{"formula": "amorphous indium gallium oxide with an atomic In:Ga ratio of 2:1", "case": "In atom (bonded to 6 O; 2.77 Å from the defect) at interstitial H (charge +1; as a hydroxyl; nearest metals In at 2.5 Å, In at 2.6 Å, In at 2.8 Å, Ga at 2.8 Å and In at 3.1 Å)", "xc": "LAK on r²SCAN geometries", "remark": "such values missed their lab check, which had only other elements; a learned potential made the glass", "C_Q (e²qQ/h) of ¹¹⁵In [MHz]": 37}
{"formula": "amorphous indium zinc oxide with an atomic In:Zn ratio of 5:1", "case": "In atom (neighbours O at 2.14, 2.19, 2.23, 2.27 and 2.50 Å; H at 1.79 Å; nearest metal In at 3.30 Å; 1.79 Å from the defect) at interstitial H (charge -1; as H on metal; nearest metals In at 1.8 Å, In at 2.2 Å, In at 2.8 Å, In at 3.0 Å and In at 3.3 Å)", "xc": "HSE06 on r²SCAN geometries", "remark": "such values missed their lab check, which had only other elements; a learned potential made the glass; the structure isn't a minimum in HSE06; usually not the lowest form at this charge", "C_Q (e²qQ/h) of ¹¹⁵In [MHz]": -363, "electric-field-gradient (EFG) asymmetry η": 0.07}
{"formula": "amorphous indium zinc oxide with an atomic In:Zn ratio of 2:1", "case": "In atom (bonded to 6 O; 2.67 Å from the defect) at two interstitial H from a split H2 (charge 0; as one H on metal and a hydroxyl; the metals nearest to either H are Zn at 1.6 Å, Zn at 1.7 Å, In at 2.6 Å, Zn at 2.6 Å and In at 2.6 Å)", "xc": "HSE06 on r²SCAN geometries", "remark": "such values missed their lab check, which had only other elements; a learned potential made the glass", "C_Q (e²qQ/h) of ¹¹⁵In [MHz]": -287}
{"formula": "amorphous mixed oxide of indium, gallium and zinc in the atomic proportions 3:2:1", "case": "In atom (with a share of the trapped electrons; neighbours O at 2.12, 2.24, 2.25, 2.34 and 2.36 Å; nearest metal In at 2.87 Å; 3.97 Å from the defect) at interstitial H (charge -1; as a hydroxyl; nearest metals Ga at 2.3 Å, Zn at 2.6 Å, In at 2.7 Å, Ga at 2.7 Å and Ga at 3.0 Å)", "xc": "HSE06 on r²SCAN geometries", "remark": "such values missed their lab check, which had only other elements; a learned potential made the glass; it may ionize in a larger cell; metals trap two of the electrons, and in HSE06 such forms are almost never as stable as charge +1", "C_Q (e²qQ/h) of ¹¹⁵In [MHz]": -285, "electric-field-gradient (EFG) asymmetry η": 0.50}
{"formula": "amorphous In-Ga oxide (In:Ga = 3:1)", "case": "In atom (bonded to 6 O at 2.11 to 2.41 Å), defect-free, quenched sample 8", "xc": "DFT-r2SCAN", "remark": "such values missed their lab check, which had only other elements; a learned potential made the glass", "C_Q (e²qQ/h) of ¹¹⁵In [MHz]": -139, "electric-field-gradient (EFG) asymmetry η": 0.85}
{"formula": "amorphous mixed oxide of indium, gallium and zinc in the atomic proportions 10:1:1", "case": "In atom (bonded to 6 O; 3.48 Å from the defect) at an O vacancy holding one H (charge +1; as H on metal; the missing O was bonded to 2 Ga and 1 Zn; nearest metals Ga at 1.8 Å, Zn at 1.9 Å, Ga at 2.8 Å, Ga at 3.2 Å and In at 3.5 Å)", "xc": "HSE06 on r²SCAN geometries", "remark": "such values missed their lab check, which had only other elements; a learned potential made the glass", "C_Q (e²qQ/h) of ¹¹⁵In [MHz]": -292}